With evGW@r2SCAN, we obtain for ZnSiAsP in #24 a calculated band gap of 1.90 eV.
With DFT (PBEsol), we obtain for the (010) surface of CsKPt2O4 in Amm2 (10.2 Å film) a calculated band gap of 0.00 eV.
Calculations on AgP<sub>3</sub>O<sub>8</sub> (110) in #12 (8.2 Å film) with HISS yield a calculated band gap of 6.01 eV.
With hybrid DFT (HSE06), we obtain for Ru<sub>2</sub>Co (11-20) in #187 (4.0 Å film) a calculated band gap of 0.00 eV.